DFT results

RPBE//r2SCAN+rVV10 gives an inhibitor layer of 1-hexene (bound by BuCHCH2 → C6H11* + ½ H2) on bare TiN(100) (1.78 nm² cell) (remark: r2SCAN+rVV10 missed its lab check on layers' densities and losses; its electronic state is in doubt; the full layer is unfavourable at 200 °C and 100 Pa; this layer may not form) a saturation coverage, until sites run out or further molecules gain over 0.5 eV less than the first of 2.2 molecules per nm².